Calculations on a (110)-oriented AlAgTeSe surface (Cc, monoclinic) (terminated by Ag over Te and Ag, from the bulk band edges) with r2SCAN+rVV10 yield a conduction band minimum below the vacuum level of 3.7 eV.
Calculations on the (011) surface of Y6Co2Zn (Immm) (ending in half a plane of Zn over Y) with r2SCAN yield a surface energy γ of 1.1 J/m2.
Calculations on interstitial H in chalcopyrite GaCuS$_{2}$ (I$\bar{4}$2d, tetragonal) with r2SCAN with HSE06 band edges (remark: further charges may be stable) yield a transition level (+/−) above E$_{v}$ of 1.27 eV and a transition level (+/−) below E$_{c}$ of 0.88 eV.
Calculations on a (100)-oriented Mg$_{2}$Ca$_{2}$As$_{3}$ surface (C2/m, monoclinic) (terminated by Ca over As, from the bulk band edges) with HSE06 yield a conduction band minimum below the vacuum level of 1.5 eV.
Calculations on a (101)-oriented PtSc$_{3}$Si$_{3}$ surface (Pnma, orthorhombic) (terminated by Pt over Si and Sc) with r2SCAN yield a surface energy γ of 1.5 J/m2.
Calculations on Ge incorporated on the Al sublattice in hexagonal tungsten bronze-type AlF$_{3}$ (Wyckoff 8d, x = 0.25, y = 0.25, z = 0) with r2SCAN with HSE06 band edges yield a donor level (+/0) above E$_{v}$ of 6.49 eV, a donor level (+/0) below E$_{c}$ of 3.77 eV, an acceptor level (0/−) above E$_{v}$ of 6.50 eV and an acceptor level (0/−) below E$_{c}$ of 3.76 eV.
With r2SCAN+U, we obtain for a (0001)-oriented RuNiF$_{6}$ surface (R$\bar{3}$, rhombohedral) (terminated by half a plane of Ni over 3 F, from the bulk band edges) an ionization potential (IP) of 7.8 eV.
With PBE0, we obtain for Hf on Si's site next to Zr on Si's site in alpha-quartz SiO2 (P3221) a binding energy of the complex for (Hf$_{\mathrm{Si}}$-Zr$_{\mathrm{Si}}$)$^{0}$ from Hf$_{\mathrm{Si}}^{0}$ + Zr$_{\mathrm{Si}}^{0}$ (energy released on pairing) of -0.25 eV and a binding energy of the complex for (Hf$_{\mathrm{Si}}$-Zr$_{\mathrm{Si}}$)$^{-}$ from Hf$_{\mathrm{Si}}^{0}$ + Zr$_{\mathrm{Si}}^{-}$ (energy released on pairing) of 0.24 eV.
Calculations on a random alloy of FeCo0.233Si0.767 (Pm-3m) with r2SCAN yield an enthalpy of mixing of 104.5 meV atom⁻¹, a regular solution parameter Ω of 1.168 eV per shared site, a net spin magnetic moment per atom of 0.57 μB per atom, a volumetric mass density of 7.24 g/cm^3 and a relative volume deviation from Vegard's law of 0.2 %.
With r2SCAN+rVV10, we obtain for the (102) surface of CsI4 (P21/c) (ending in I over CsI) a Δz of surface I (positive away from the slab center) of 0.20 angstrom.
Calculations on Ni incorporated on the Cu sublattice in CuBiO$_{2}$ (P2$_{1}$/m, monoclinic) with DD-RSH-CAM yield a donor level (+/0) above E$_{v}$ of 2.11 eV and a donor level (+/0) below E$_{c}$ of 0.37 eV.
Calculations on the La–Sr complex (La$_{\mathrm{Zr}}$–Sr$_{\mathrm{Zr}}$) in monoclinic ZrO$_{2}$ with HSE06 (remark: the host may rearrange around La_Zr–Sr_Zr(-1); the host may rearrange around Sr_Zr(0)) yield a binding energy of the complex for (La$_{\mathrm{Zr}}$-Sr$_{\mathrm{Zr}}$)$^{-}$ from La$_{\mathrm{Zr}}^{-}$ + Sr$_{\mathrm{Zr}}^{0}$ (energy released on pairing) of 0.71 eV.
Calculations on the (001) surface of Sr2Zn4AlSi3 (P-4m2) (ending in Sr over Si) with r2SCAN yield an E$_{vac}$ − E$_{F}$ of 2.0 eV.
Calculations on the neutral Cu vacancy in Cu$_{2}$SO$_{4}$ (Fddd, orthorhombic) (in the copper-rich limit) with r2SCAN+rVV10 yield a formation energy E$_{f}$ of -0.2 eV.
Calculations on a (101)-oriented PtCr$_{3}$N surface (P$\bar{4}$m2, tetragonal) (terminated by 1.5 Cr (out of 2 Cr) over CrPtN) with r2SCAN yield an E$_{vac}$ − E$_{F}$ of 3.8 eV.
Calculations on an Al antisite on the Ge site in AlCuGeS$_{4}$ (I$\bar{4}$, tetragonal) (in the growth environment that most promotes this defect) with r2SCAN with HSE06 band edges (remark: further charges may be stable) yield a midgap formation energy of -0.04 eV.
Calculations on P on S's site in wurtzite CdS (P63mc) (in the growth that favours it most) with r2SCAN+rVV10 with HSE06 band edges (remark: further charges may be stable) yield a defect formation energy of the +3 charge state for E$_{F}$ at the valence band edge of 0.38 eV, a defect formation energy of the +2 charge state for E$_{F}$ at the valence band edge of 0.80 eV, a defect formation energy of the +1 charge state for E$_{F}$ at the valence band edge of 1.10 eV, a defect formation energy of the 0 charge state for E$_{F}$ at the valence band edge of 1.41 eV and a defect formation energy of the -1 charge state for E$_{F}$ at the valence band edge of 2.27 eV.
Calculations on Cd$_{2}$GeCl$_{6}$ (P$\bar{3}$1m, trigonal) with r2SCAN+rVV10 yield a formation energy from the elements of -1.2 eV atom⁻¹.
Calculations on interstitial H in In$_{2}$BaO$_{4}$ (P2$_{1}$/m, monoclinic) with DD-RSH-CAM yield a transition level (+/−) above E$_{v}$ of 4.59 eV and a transition level (+/−) below E$_{c}$ of 0.44 eV.
Calculations on a vacancy of Ca next to a vacancy of F in CaF2 (Fm-3m) with HSE06 (remark: shallow levels aren't counted) yield a lowest stable q of -2 e.
Calculations on As incorporated on the Te sublattice in GaLaTe$_{2}$ (P2$_{1}$/m, monoclinic) (site multiplicity 2, Wyckoff letter e, coordinates 0.72 0.25 0.93) with r2SCAN+rVV10 with HSE06 band edges (remark: further charges may be stable) yield a transition level (+/−) above E$_{v}$ of 0.13 eV and a transition level (+/−) below E$_{c}$ of 1.39 eV.
With r2SCAN, we obtain for a (110)-oriented Fe$_{3}$S surface (I$\bar{4}$, tetragonal) (terminated by 2 Fe over S) a magnetic moment within the atomic spheres of the uppermost Fe atoms of 3.04 μ_B.
With r2SCAN with HSE06 band edges, we obtain for interstitial N in C (Fd-3m) a free-to-bound emission linewidth at 300 K (hole capture in charge state -1) of 0.24 eV.
With HSE06, we obtain for the (112) surface of CuInSiS4 (I-4) (ending in 2 S over S, from the bulk band edges) an ionization potential (IP) of 7.1 eV.
Calculations on the C–Zr complex (C$_{\mathrm{N}}$–Zr$_{\mathrm{Al}}$) in 2H-AlN with r2SCAN yield a metastable triple donor level (3+/2+) above E$_{v}$ of -0.64 eV.
With r2SCAN+rVV10, we obtain for a (010)-oriented CaBa$_{5}$Te$_{6}$ surface (C2/m, monoclinic) (terminated by 2 Ba over 2 Te) an occupied surface-state energy relative to the VBM of 0.39 eV and a tensile surface stress τ averaged over in-plane directions of 0.4 N/m.
Calculations on a (100)-oriented CaNaAsO$_{4}$ surface (Pnma, orthorhombic) (terminated by Ca over 2 O, from the bulk band edges) with r2SCAN yield a conduction band minimum below the vacuum level of 0.8 eV.
With r2SCAN with HSE06 band edges, we obtain for a Ga antisite on the As site in Al$_{2}$Ga$_{2}$As$_{2}$O$_{9}$ (Pbam, orthorhombic) (remark: further charges may be stable) a zero-phonon energy for hole capture at a centre of charge -1 of 3.23 eV, an E$_{rel}$ (h⁺ capture at q = -1) of 1.35 eV, a mean phonon energy of the q → q + 1 hole-capture transition with q = -1 of 49 meV, a lower-bound Huang-Rhys factor for capture of a hole by the defect with charge -1 of 27.6, a crossing-point barrier for nonradiative multiphonon hole capture by the center in charge state -1 of 0.66 eV and an emission maximum assuming radiative hole capture by a center of charge -1 of 1.88 eV.
With DD-RSH-CAM, we obtain for Li incorporated on the Mg sublattice in HP-clinoenstatite MgSiO$_{3}$ (site multiplicity 4, Wyckoff letter e, coordinates 0 0.73 0.25) (remark: further charges may be stable) an acceptor level (0/−) above E$_{v}$ of 2.68 eV and an acceptor level (0/−) below E$_{c}$ of 6.31 eV.
With r2SCAN on a learned potential's paths, we obtain for Al migration by the vacancy mechanism in rhombohedral Al4C3 (R-3m) (charge: 3, path: the easiest) a migration energy ΔE$_{m}$ of 0.75 eV.
Calculations on Ge vacancy in InGeS3 (P-31m) (in the growth that favours it most) with r2SCAN+rVV10 with HSE06 band edges (remark: further charges may be stable) yield a midgap formation energy of 2.03 eV.
With r2SCAN+rVV10 with HSE06 band edges, we obtain for Sb incorporated on the Ge sublattice in Ag$_{2}$GeTeS$_{2}$ (Imm2, orthorhombic) a free-to-bound emission linewidth at 300 K (hole capture in charge state 0) of 0.28 eV.